First-principles data

Compound & Space group & Case & Method & Remark & Result & measured \\
\hline
bare anatase TiO2(101) slab & - & ordered monolayer of the phosphonic acid C2H7O3P (R-PO(OH)2 → RPO3H* + H*, R = ethyl, H* on a surface anion), surface density 3.45 molecules per nm², 2 in each cell & optB88-vdW on rev-vdW-DF2 geometries & not checked against measurements & monolayer formation energy per molecule from the uncoated substrate and the vapor (negative values favorable) -2.50 eV & - \\
O-site Cl dopant in a-InGaZnO4 & - & charge +1, as a chloride ion, with Cl bonded to Ga at 2.28 Å, Ga at 2.55 Å, In at 2.66 Å & r²SCAN & a learned potential made the glass & highest harmonic LVM wavenumber of the defect in a rigid host 301 1/cm; Bader effective charge of that Cl -0.63 e & - \\
gaseous SiMe2Cl & - & name: chlorodimethylsilicon & binary-encounter-Bethe (BEB) theory on Hartree-Fock orbitals with an ωB97M-V threshold & not checked against measurements & ⟨σ_ion v⟩ for Maxwellian electrons at kT_e = 2 eV 4.8e-16 m³/s; ⟨σ_ion v⟩ for Maxwellian electrons at kT_e = 3 eV 3e-15 m³/s; ⟨σ_ion v⟩ for Maxwellian electrons at kT_e = 5 eV 1.8e-14 m³/s; ⟨σ_ion v⟩ for Maxwellian electrons at kT_e = 10 eV 8.8e-14 m³/s & - \\
corundum (aluminum(III) oxide) & - & pair made of C on the O site and H at an interstitial site, charge +3, atom: O with 1 C at 1.47 Å and 3 Al at 1.85 to 2.23 Å, 1.5 Å from the defect & r²SCAN & - & ground-state Bader charge of O -1.41 e; shift in the QTAIM atomic charge of O from its value in the defect-free crystal 0.26 e & - \\
cobalt monoaluminide & Pm-3m, no. 221 & free-standing 1.74 nm diameter [100] nanowire, 60-atom Al30Co30 repeat unit & r2SCAN on rescaled PBEsol geometries & not checked against measurements & formation energy per atom relative to the parent bulk crystal at 0 K 0.417 eV per atom; energy relative to bulk, normalised to the nominal surface area (T = 0 K) 2.60 J m-2 & - \\
amorphous SiO2 with 4.1×10¹⁴ OH/cm² & - & reaction [C4H10O3P]* + Ru(chd)(CO)3 → [C4H10O3P]Ru(chd)(CO)2* + CO (Ru(chd)(CO)3 = tricarbonyl(1,3-cyclohexadiene)ruthenium) at a full inhibitor layer of butylphosphonic acid (bound by BuPO3H2 + OH* → PC4H10O3* + H2O; 3.4 per nm²), less one molecule per cell,, surface cell area 1.45 nm², p = 10 Pa & transition-state theory on r2SCAN+rVV10 & not checked against measurements; no saddle was found; one patch of a glass that a learned potential made; the products lie above the transition state; the slab has a lower form; with estimated vibrations & log10 of the reactive sticking coefficient at 250 °C -11.8 & - \\
GaN(0001) with H background coverage around the reaction site & - & reaction GaCl3(g) + NH2* → NH(GaCl2)* + HCl(g) (exchange with a surface group; the two bonds swap partners) at a surface Ga atom, 0.75 ML H coverage, H on an adjacent Ga, 1.05 nm² surface cell & r2SCAN+rVV10 & not checked against measurements; the surface rearranged as it relaxed & reactant adsorption energy (negative if bound) -2.49 eV; reaction energy after desorption of the gaseous product, relative to the separated reactants -0.41 eV; reaction energy from separated reactants to adsorbed products, before desorption -0.78 eV; energy cost of desorbing the gaseous product from the surface 0.36 eV & - \\
amorphous oxide with a metal composition of In:Ga:Zn = 3:2:1 & - & Ga atom (bonded to 5 O; to 6 O without the defect; 2.32 Å from the defect) at an O vacancy (charge +2; the missing O was bonded to 2 In and 2 Ga; nearest metals In at 2.2 Å, Ga at 2.2 Å, Ga at 2.3 Å, In at 2.4 Å and In at 3.0 Å) & r²SCAN & not checked against measurements; a learned potential made the glass; includes a lasting rearrangement of the glass; without the cell's charged background, about 0.2 eV higher per unit of positive charge; with the core hole its sign may differ & Ga 1s binding energy shift in the initial-state approximation, relative to the Ga mean in the pristine film -0.10 eV; initial-state contribution to the Ga 1s binding energy shift, referenced to the same atom with no defect present 0.38 eV & - \\
gaseous InHFCl⁻ & - & doublet, anion of: chlorofluorohydridoindium & ωB97X-D3(BJ) & - & Hirshfeld ρs(F) 0.05; Hirshfeld ρs(Cl) 0.07 & - \\
bare (110) face of molybdenum & - & reaction SiH2(NEt2)2 → SiH(NEt2)2* + H* (SiH2(NEt2)2 = bis(diethylamino)silane) at a full inhibitor layer of butanethiol (bound by BuSH → C4H9S* + ½ H2; 5.9 per nm²), less one molecule per cell,, 1.54 nm² surface unit cell & rev-vdW-DF2//r2SCAN+rVV10 & not checked against measurements; from a constrained structure, not a true saddle & ETS relative to the separated reactants 4.72 eV; activation barrier from the adsorbed state 5.22 eV & - \\
N dopant at the O site of amorphous In-Ga-O with cation ratio In:Ga = 2:1 & - & on the oxygen site formerly bound to gallium at 1.85 and 2.23 Å and to indium at 2.17 and 2.18 Å & HISS & a learned potential made the glass; not checked against measurements, and a related check on crystals missed; one site in one model & ΔE for filling V_O with ½N2 (q = 0 → -1, EF = E_CBM, negative if favorable) -0.39 eV; ΔE for filling V_O with ½N2 (q = +2 → -1, EF = E_CBM, negative if favorable) -0.48 eV & - \\
monoclinic ZrO2(-111), hydroxylated (4.5 bridging OH per nm²) & - & reaction C4H10O3P* + H2O → BuPO3H2 + OH* at a full inhibitor layer of butylphosphonic acid (bound by BuPO3H2 + OH* → PC4H10O3* + H2O; 4.5 per nm²), surface cell area 1.33 nm², p = 10 Pa & transition-state theory on r2SCAN+rVV10 & this method missed its lab check on layers' densities and losses; a higher saddle may lie on the way; other bonds change too; the reference surface relaxed to a lower form & base-10 logarithm of the per-site net rate in s⁻¹ at 150 °C, assuming no competing reactions -12.8; base-10 logarithm of the per-site net rate in s⁻¹ at 250 °C, assuming no competing reactions -8.5; base-10 logarithm of the per-site net rate in s⁻¹ at 350 °C, assuming no competing reactions -5.6; base-10 logarithm of the per-site net rate in s⁻¹ at 450 °C, assuming no competing reactions -3.5 & - \\
clean TiN(100) surface & - & reaction SiMe2(nBu)(NMe2) → C8H20NSi* + H* (by C-H scission, on the surface's metal atoms; SiMe2(nBu)(NMe2) = butyl(dimethylamino)dimethylsilane), 1.16 nm² surface unit cell & r2SCAN+rVV10 & not checked against measurements & ΔEr for forming the adsorbed products from the non-interacting reactants -1.37 eV & - \\
vacuum-separated Hf0.5Zr0.5O2 (112) slab containing 8 cation planes and constructed from the tetragonal structure (space group P42/nmc) & - & indexed using lattice parameters 3.6, 3.6 and 5.2 Å, Hf planes alternating with Zr planes, 3 O-to-NH exchange(s) per 37 Å² on each of the two surfaces & one-shot HSE06 on r2SCAN+rVV10 orbitals and geometries & not checked against measurements; sensitive to the arrangement of H; the k-mesh can miss a band edge & χ (bulk CBM, two-surface average) 0.24 eV & - \\
SbHF + H channel of gas-phase SbH2F dissociation & - & - & B2GP-PLYP-D3(BJ)//ωB97X-D3(BJ) & not checked against measurements & ΔE_diss(0 K) 2.65 eV & - \\
the reaction CH3OH* → CH3* + OH* on Al-terminated RuAl(100) & - & - & optB88-vdW//rev-vdW-DF2 & not checked against measurements & reaction energy at infinite separation of the adsorbed species -1.80 eV & - \\
wurtzite MgO with 4 Be for Mg in 16 formula units & - & lowest arrangement found, stress-free & HSE06 on r2SCAN+rVV10 geometries & not checked against measurements; the wurtzite cell's phonons weren't tested & energy relative to the rock-salt phase -31.0 meV per formula unit & - \\
CH3CH(CH3)NC(CH3)NC(CH2)CH2 adsorbed on the Cu(111) surface & - & - & optB88-vdW//rev-vdW-DF2 & the same calculation in rev-vdW-DF2 missed its lab check & formation energy w.r.t. CH4(g) + NH3(g) + H2(g) 7.27 eV & - \\
rhodium aluminide & Pm-3m, no. 221 & F on the Al site & r2SCAN + defect scattering theory & not checked against measurements; may not be converged with the cell's size & specific residual resistivity (dilute limit) 10.5 μΩ cm per at.% & - \\
vacant O site near the boundary between Al2O3 and GaN(0001) & - & 2.9 Å deep in a-Al2O3 on N-face GaN (000-1), interface 2, 3 Al neighbours & HSE & one site in one model; a metastable level; this method missed its lab check & ET,vert(+1→0) − EV(GaN) 2.65 eV; reorganization energy in the final charge state, q = +1 → 0 1.35 eV; ET,vert(0→+1) − EV(GaN) 0.07 eV; reorganization energy in the final charge state, q = 0 → +1 1.24 eV; configuration-coordinate difference ΔQ between the +1 and 0 charge states 1.8 amu^½ Å & - \\
zirconium trialuminide & I4/mmm, no. 139 & (101) surface, outer planes as cut: Al/Zr/Al/Zr at depths of 0.0/0.5/1.0/1.4 Å, axes: 4.0 × 4.0 × 17.3 Å & rev-vdW-DF2 & not checked against measurements & E_vac − EF 4.32 eV & ZrAl3 (phase not stated): work function 3.31 eV (1400 K, approximate) \\
Mg-Zr compound MgZr2 & R-3m, no. 166 & r²SCAN geometry & PBEsol + Boltzmann transport with a constant mean free path & the same calculation in r2SCAN missed its lab check; the mean Hall coefficient's sign depends on the scattering that is assumed; so anisotropic that a polycrystal's value can lie far from the mean & ordinary Hall coefficient R0 at 295 K in a weak field parallel to a (negative for electron-like carriers) 3.43 ×10⁻¹⁰ m³/C; low-field ordinary Hall coefficient RH at 295 K for B ∥ c -3.50 ×10⁻¹⁰ m³/C; ordinary Hall effect (OHE) coefficient averaged over orientations at 295 K (weak field, negative for electrons) 1.12 ×10⁻¹⁰ m³/C & - \\
bare Ru(0001) versus methylated amorphous SiO2 (a model of SiOCH), with 2.8 Si-CH3 and 1.4 OH per nm² & - & initial uptake of bis(ethylcyclopentadienyl)ruthenium after the inhibitor methoxytrimethylsilane (100 Pa; a layer with a one-molecule gap in each cell wherever it stays), precursor at 10 Pa & transition-state theory on optB88-vdW//r2SCAN+rVV10 (no better than guessing on published processes) & r2SCAN+rVV10 missed its lab check on sticking probabilities; first steps on ideal surfaces, not a film's selectivity; one patch of a glass that a learned potential made; the limits are for a further step that takes 1 s or no time; the slab may have a lower form; this approach missed its lab check on selectivity; uptake on Ru(0001) is rough; uptake on SiOCH may be too high & lower limit of log10 of the uptake-rate ratio Ru(0001)/SiOCH at 150 °C 11.5; upper bound of log_10(r_Ru(0001)/r_SiOCH), r = uptake rate, at 150 °C 15.2 & - \\
Si(100)-(2×1), with one OH and one H on each dimer, and every OH on the same side of the row & - & surface Si atom (bonded to H and 3 Si; 2.9 Å below the adsorbate-free surface's top heavy atom) beside reacted H2O2 (split into 2 × OH (on Si)), coverage 0.85 per nm² & r2SCAN ΔSCF on r2SCAN+rVV10 geometries & other products may be lower & Si 2p3/2 binding energy (referenced to the vacuum level of the adsorbate-free surface, calibrated to one measured line) 103.45 eV; Si 2p3/2 core-level shift with respect to the substrate line -0.12 eV; initial-state contribution to the Si 2p3/2 core-level shift relative to the substrate peak -0.40 eV; Si 2p3/2 core-level shift from the substrate line (final-state part only) 0.28 eV & - \\